Compound & Space group & Functional & Result \\
\hline
Cu9Sc2La & P63/mmc & r²SCAN & hyperbolic bandwidth 0.00 eV; avg. Im ε_inter for λ from 800 to 2500 nm 49 \\
Fe2CoNiSr4O12 & Cm & HSE06 & magnitude of the largest Fe magnetic moment within atomic spheres 3.30 Bohr magnetons; magnitude of the largest Co magnetic moment within atomic spheres 2.56 Bohr magnetons; magnitude of the largest Ni magnetic moment within atomic spheres 1.19 Bohr magnetons; magnitude of the largest O magnetic moment within atomic spheres 0.19 Bohr magnetons \\